Compound	Space group	Case	Functional	Result
filled skutterudite BaRu4P12	-	-	r2SCAN	total magnetic moment per atom 0.0 Bohr magnetons per atom
rhombohedral Lu2PtTe	R-3m, no. 166	-	r2SCAN	density 10.82 g cm⁻³; energy above the convex hull of competing phases 55 meV per atom; E_coh per atom 5.47 eV per atom; total DOS at the Fermi energy 0.51 per eV per atom
monoclinic K7Ba5Cu7O12	C2/m, no. 12	-	r2SCAN+U	incompressibility 48 GPa
trigonal Na2TaN2	P-3m1, no. 164	-	PBEsol	density 5.66 g cm⁻³; total DOS at the Fermi energy 0.25 per eV per atom
rhombohedral La5Ir2B6	R-3m, no. 166	-	r2SCAN	density 8.08 g cm⁻³; energy above the convex hull of competing phases 100 meV per atom; E_coh per atom 6.03 eV per atom; total DOS at the Fermi energy 0.40 per eV per atom
HgCdTe2	R3m	temperature: 300, doping: 20	scattering in proportion to the density of states in r2SCAN with spin-orbit coupling	p-type Seebeck coefficient S (10²⁰ cm⁻³, 300 K, DOS-proportional scattering) 19 uV/K
monoclinic PbTiWO6	P2_1/c, no. 14	-	HSE06	calculated bandgap energy 3.5 eV
tetragonal ScTi2Ru3	P4/mmm, no. 123	(1 1 1) face	PBEsol	E_surf 2.8 J m-2
wurtzite zinc oxide	P6_3mc, no. 186	-	HSE06 with spin-orbit coupling where it matters, at 300 K	electron density-of-states effective mass (HSE06) 0.25 m0
fluorite-type nickel disilicide	-	spin-orbit: if heavy	linear response in r2SCAN	electron-phonon coupling constant 0.27
monoclinic ordered Ga0.75Al0.25	Cm, no. 8	-	r2SCAN	total magnetic moment per atom 0.0 Bohr magnetons per atom
monoclinic RhTe2 (rhodium ditelluride)	C2/m, no. 12	-	r2SCAN	hyperbolic bandwidth 0.04 eV; chroma in the L*a*b* color space 2; lightness in CIE L*a*b* colour space 78; a* (CIE 1976 L*a*b*) 0.00; yellowness (b*) -2; minimum plasma energy over polarizations 1.09 eV
Li8Cu3AlSi4	P-43m	-	r2SCAN, from the optical spectrum	intraband plasma frequency 4.98 eV
monoclinic NiPd2P4S2	P2_1/c, no. 14	-	HSE06	calculated direct gap Eg^dir 2.12 eV
orthorhombic Cs5RbO	Immm, no. 71	-	r2SCAN	variation of reflectance R with polarisation at 633 nm 14 points
rhombohedral RuRh3	R-3m, no. 166	spin-orbit: if heavy	isotropic Eliashberg theory in r2SCAN	r2SCAN-based isotropic Migdal–Eliashberg critical temperature corrected for spin-orbit interaction where applicable 1.3 K
monoclinic RaPtH3	C2/c, no. 15	(1 1 -2) face	r2SCAN+rVV10	E_surf 0.5 J m-2
CuTa2O6	C2/m	-	r2SCAN+U	max. atomic moment 0.75 μ_B; magnetization 0.00 T; energy advantage of parallel spin alignment over the best alternative arrangement -11 meV per magnetic atom
tetragonal RbBa4Zr4N8F	I4/mmm, no. 139	-	HSE06	calculated direct gap Eg^dir 2.11 eV
MoO3	C2	-	r2SCAN+U	incompressibility 31 GPa
monoclinic LiMg11HgAu5Al6O24	P2/m, no. 10	-	HSE06	calculated bandgap energy 1.9 eV
cubic Na4Li3Mo3O12Cl	P-43n, no. 218	-	r2SCAN	total magnetic moment per atom 0.0 Bohr magnetons per atom
La3AgIn2Se8	Pmc21	-	r2SCAN	density 6.22 g cm⁻³; energy above the convex hull of competing phases 63 meV per atom; E_coh per atom 4.31 eV per atom
SrNiIn4	Cmcm	-	r2SCAN	shear modulus 30 GPa; Young's modulus of elasticity 77 GPa
orthorhombic Ca3P2F4	Pmm2, no. 25	-	a learned potential, harmonic, on a structure that the potential relaxed and DFT didn't	lowest Γ-point optical phonon frequency from a machine-learned potential (negative if imaginary) 100 cm⁻¹; highest Γ-point phonon frequency without LO-TO splitting (machine-learning potential) 435 cm⁻¹; lowest cell-doubling zone-boundary phonon frequency (MLIP, imaginary modes shown as negative) 49 cm⁻¹; imaginary soft-mode frequency from an ML potential (most negative value, 0 if none) 0 cm⁻¹; maximum phonon frequency (machine-learning potential) 438 cm⁻¹; average vibrational frequency calculated with a machine-learned force field 253 cm⁻¹
Ti2Nb	P-3m1	-	r2SCAN+rVV10	incompressibility 123 GPa
rhombohedral Ti7N6	R-3, no. 148	spin-orbit: if heavy	r2SCAN with the coupling to phonons	Sommerfeld coefficient γ (r2SCAN, SOC-corrected where applicable) 14.62 mJ/(mol K²)
Sc4AsSe3	P63/mmc	(20-21) surface	r2SCAN	E_surf 0.9 J m-2
orthorhombic CrV2O4	Imma, no. 74	-	r2SCAN+U	total magnetic moment per atom 0.0 Bohr magnetons per atom
monoclinic HfW2O8 (hafnium tungstate)	C2/c, no. 15	-	r2SCANh	volume 13 Å3/atom
monoclinic In4O5(NO3)2	C2, no. 5	-	r2SCAN+rVV10	formation enthalpy -1.1 eV per atom
rutile-type zirconium dioxide	P4_2/mnm, no. 136	-	HSE06	total magnetic moment per atom 0.0 Bohr magnetons per atom